formula & space group & method & total magnetic moment per atom [Bohr magnetons per atom] \\
\hline
Li3VO4 & Pmn21 & r2SCAN+rVV10 & 0.00 \\
LiCu2O4 & Fd-3m & r2SCAN & 0.43 \\
KBa2Mg2Mn3As5 & P4/nmm & r2SCAN+rVV10 & 0.00 \\
cubic Sc$_2$CuAl & Fm-3m, No. 225 & r2SCAN & 0.00 \\